Q: What does r²SCAN+rVV10 give for ZnPb2O2Br2 in C2/m?
A: The ⟨d⟩ from the Br site to its 2 NNs is 2.842 Å.